Calculated properties

According to CCSD(T)//ωB97X-D3(BJ), the removal of one chlorine atom from an isolated TiF₂Cl₂ molecule to leave TiF₂Cl (remark: not checked against measurements; some of this molecule's thresholds have a large triples correction) has a dissociation energy at 0 K of 3.99 eV. According to r²SCAN, interstitial tantalum atom at a 90° Shockley partial dislocation in Si (elemental silicon) (Fd3̄m, cubic) (Burgers vector 1/6⟨112⟩, line along ⟨110⟩, glide plane (111), core structure: glide set, with the double-period reconstruction, one defect per 15.4 Å of line) has a dNN(Ta), bulk, q = 0 of 2.45 Å, a q_Löwdin(Ta), bulk, defect charge 0 of 0.03 e, a Hirshfeld moment on the Ta atom in the bulk crystal (q = 0) of 0.33 Bohr magnetons and a relaxation volume in the bulk, charge state 0 of 6.5 Å3. At the r²SCAN level, an O atom (bonded to 1 In and 2 Ga; 2.91 Å from the defect) at interstitial H (charge -1; as H on metal; nearest metals In at 1.8 Å, In at 2.3 Å, Ga at 3.2 Å, Zn at 3.5 Å and Ga at 3.5 Å) in low-density a-InGaZnO₄ model with ρ = 5.53 g·cm⁻³ (remark: not checked against measurements; a learned potential made the glass; usually not the lowest form at this charge; without the cell's charged background, about 0.2 eV higher per unit of positive charge; with the core hole its sign may differ) shows an O 1s XPS binding energy shift (initial-state approximation) referenced to the mean of all O sites in the defect-free film of 0.26 eV and an initial-state chemical shift of the O 1s XPS binding energy from the same atom's defect-free value of -0.38 eV. At the r²SCAN level, a Zn atom (bonded to 4 O; 3.55 Å from the defect) at an O vacancy holding one H (charge +1; as H on metal; the missing O was bonded to 2 Ga and 2 Zn; nearest metals Ga at 1.8 Å, Zn at 2.0 Å, Ga at 2.5 Å, Zn at 2.7 Å and Zn at 2.9 Å) in amorphous Ga-Zn mixed oxide with a molar Ga-to-Zn ratio of 1:1 (remark: such values missed their lab check; a learned potential made the glass) shows a ⁶⁷Zn C_Q of -18.4 MHz and a ηQ of 0.59. According to r²SCAN-D4//ωB97X-D3(BJ), the gas-phase dissociative ionization e⁻ + IrO → Ir⁺ + O + 2 e⁻ (remark: not checked against measurements; a ground state's spin is unsure) has a reaction threshold energy from thermochemistry at 0 K of 13.78 eV. According to r²SCAN+rVV10 on rev-vdW-DF2 geometries, an ordered monolayer of the thiol C6H5F9S (R-SH → RS* + ½ H2, R = 1H,1H,2H,2H-perfluorohexyl) on bare (111)-oriented copper surface (grafting density 3.04 molecules/nm², 1 per simulation cell) (remark: this kind of calculation missed its lab check; without the metal adatoms that real thiolates bind; such changes were mostly too negative) has a work function shift ΔΦ on coating of -0.02 eV. At the r²SCAN level, one H substituting for O in amorphous In-Ga-Zn oxide (In:Ga:Zn = 1:4:1) (charge: -1, H–Zn bond: 1.79 Å, H–In bond: 1.90 Å, nearest O to H: 2.48 Å) (remark: a learned potential made the glass; this method's wavenumbers just missed their lab check) shows a highest harmonic vibrational frequency of H of 1266 1/cm and a QTAIM charge of H of -0.47 e. According to transition-state theory on optB88-vdW//r²SCAN+rVV10, the reaction MoOCl4 → MoOCl3* + Cl* on model Ru native oxide: disordered RuO₂ overlayer on Ru(0001), 3.8 OH per nm² (1.57 nm² slab cell, gas phase at 10 Pa) (remark: r2SCAN+rVV10 missed its lab check on sticking probabilities; a lower path may exist; a structure isn't fully relaxed; includes a rearrangement of the surface; its electronic state is in doubt; one patch of a glass that a learned potential made; with estimated vibrations) has a lg(k/s⁻¹) for the reaction starting from the adsorbed state, 250 °C of 3.7. According to harmonic transition-state theory on r²SCAN+rVV10//rev-vdW-DF2, the reaction Ti(N(CH3)2)3(Cp)* → Ti(N(CH3)2)3* + (Cp)* on Si-terminated C54-TiSi2(111) (remark: the same calculation in rev-vdW-DF2 missed its lab check on barriers; the surface itself rearranges; a much lower path may exist; DFT didn't follow the whole path) has a log₁₀(k_−1/s⁻¹), reverse step, per site with θ = 1 for each reacting adsorbate, T = 300 °C of 1.7. According to HSE06-D3(BJ)//r²SCAN+rVV10, the etch step *NH + HBr(g) → Br (on 1 Al) + *NH-H (HBr splitting its H-Br bond) on (101̄0) face of AlN with one F adsorbed on each topmost Al site and one H on each topmost N site (supercell cross-section 0.93 nm²) (remark: not checked against measurements) has a ΔE‡ relative to the adsorbed reactants of 2.27 eV, a barrier height relative to the separated reactants of 1.81 eV, a reverse activation energy of 0.25 eV and an overall barrier height (largest energy of any state relative to any preceding state) of 2.27 eV. According to B3LYP-D4/C-PCM, the sixth transition state in the aqueous cleavage of the Si-N bond of Si(NH2)F2-NH2 (a cluster model of silicon nitride) by water (helped by H3PO4) (3 further explicit waters, etchant at 1 mol/L, associative path; at this point: Si-O forms and H transfer) has an internuclear distance of the scissile Si–N bond to the leaving group of 1.912 Å, an unsigned wavenumber of the imaginary mode of 83 1/cm, a length of the partially formed Si-O bond of 2.758 Å and an angle between the forming bond and the leaving-group bond of 82 °. According to ωB97M-V/SMD//B3LYP-D4, aqueous Si-Br bond breaking on post-halogen-etch Si (SiH(SiH₃)₂-Br cluster) with HF as the attacking species (direct mechanism with no adduct intermediate, 3 additional explicit waters, etchant concentration 1 mol/L) (remark: this method missed its lab check; the change with temperature is unreliable; rough, as its top isn't a saddle) has a Gibbs free energy barrier at 80 °C (largest rise from the reactants or any preceding minimum) of 38.3 kJ/mol and a log10 of the Eyring rate constant per bond (s⁻¹) at 80 °C and 1 M etchant of 7.2. At the r²SCAN+rVV10 level, a 5-layer stack of WS2 in AbA BcB CbC BaB AcA stacking (sites labeled bottom to top, uppercase for anions and lowercase for cations) (remark: not checked against measurements) shows a CBM energy at 0.53 of the distance from Γ to K, referenced to the top-surface vacuum level of -4.176 eV, a fraction of the CBM state localized on layer 1 from the bottom of 16 %, a fraction of the CBM state localized on layer 2 from the bottom of 34 %, a fraction of the CBM state localized on layer 3 from the bottom of 35 %, a fraction of the CBM state localized on layer 4 from the bottom of 12 % and a fraction of the CBM state localized on layer 5 from the bottom of 2 %. According to CCSD(T)//PBE0-D3(BJ), the gas-phase reaction TiEt → Ti + Et (remark: a ground state's spin is unsure) has a bond-breaking enthalpy at 298 K of 172.6 kJ/mol. According to ωB97M-V//ωB97X-D3(BJ), Br atom loss from gas-phase SnBr₂I⁻ to give SnBrI⁻ (remark: not checked against measurements) has an energy of dissociation at 0 K of 3.60 eV. At the r²SCAN-D4/SMD//B3LYP-D4 level, Si–Si bond breaking by F⁻ attack on Si(OH)₃-SiH₂OH in water (cluster model for Si) (1 M etchant, 3 more waters treated explicitly, associative channel) (remark: this method missed its lab check) shows a Gibbs free energy of the reactant complex relative to the separated reactants at 25 °C of -3.9 kJ/mol, a Gibbs free energy change at 25 °C from the separated reactants to transition state 1 (Si-F bond-forming step) of 28.3 kJ/mol, a G_rel of the 1st intermediate (adduct, T = 25 °C, referenced to separated reactants) of 17.1 kJ/mol, a free energy of the Si–Si cleavage transition state TS2 at 25 °C relative to the reactants at infinite separation of 56.2 kJ/mol, a second-intermediate free energy referenced to the free reactants (bond broken, entering group bonded to the centre, 25 °C) of 25.3 kJ/mol and a TS3 free energy referenced to the free reactants (H transfer, 25 °C) of 20.1 kJ/mol. According to optB88-vdW//rev-vdW-DF2, the bond scission of adsorbed SiH₃F that gives SiH₂F* and H* on iridium (111) (remark: the same calculation in rev-vdW-DF2 missed its lab check; it probably has a faster way to split; no saddle, as the path falls straight to the products; a reactant or product has no intact minimum; further bonds break past the saddle) has a maximum energy along the proposed reaction path, relative to the gas-phase reactant of -2.35 eV. According to r²SCAN-D4//ωB97X-D3(BJ), gaseous RhClBr2 (name: dibromochlororhodium) (remark: not checked against measurements; a ground state's spin is unsure; not a one-electron transition, so may not be a spectrum's first strong band) has an anion vertical detachment energy of 4.04 eV. According to r²SCAN+rVV10//rev-vdW-DF2, the dissociation of adsorbed CH₃CH₂OH into adsorbed CH₃CH₂O and H on Br-precovered Mo(110) (5.3 Br atoms per nm²) (cell cross-section 1.12 nm^2) (remark: not checked against measurements; the layer rearranges into a higher form than its reference, and a lower one may exist) has a ΔE_rxn (species adsorbed separately) of -1.39 eV. At the r²SCAN-D4//ωB97X-D3(BJ) level, the gas-phase EI fragmentation pathway Ni(CO)(PH₃) + e⁻ → [Ni(PH₃)]⁺ + CO + 2e⁻ (remark: not checked against measurements) shows a reaction threshold energy from thermochemistry at 0 K of 9.18 eV. According to ωB97M-V/SMD//B3LYP-D4 with 12 explicit outer waters, [Zn(C₃H₄N₂)(H₂O)₅]²⁺ dissolved in water (octahedral, singlet, ligand bound by 1 ring N, protonated at ring N; ligand, in any protonation state: imidazole) has a sum of IAO charges on the outer-shell water molecules of 0.49 e. According to ωB97M-V//r²SCAN+rVV10, the reaction Cl* + H* → HCl(g) (recombinative desorption) at an atom of a step's edge and a top atom bonded to it (Si-Cl and C-H) on otherwise H-covered 4H-SiC(000-1) with bilayer steps (2.62 nm² cell) (remark: not checked against measurements) has an E_rxn to fully separated products of 4.06 eV, an E_rxn, adsorbed final state, no desorption of 3.71 eV and a ΔE_des of the gaseous product of 0.35 eV. According to HSE06 on r²SCAN+rVV10 geometries, Al/P co-substituted anatase TiO₂ with 1 Al and 1 P on the Ti sublattice per 16 f.u. (space group P1, fully optimized lattice, most stable atomic arrangement found) (remark: not checked against measurements) has a theoretical energy band gap of 3.6 eV. According to PBE0-D3(BJ)//ωB97X-D3(BJ), the gas-phase dissociative ionization e⁻ + Ir(acac)(CO)2 → Ir(CO)2 + acac⁺ (rearranged) + 2 e⁻ (acac: acetylacetonato) (remark: not checked against measurements) has a reaction threshold energy from thermochemistry at 0 K of 12.89 eV.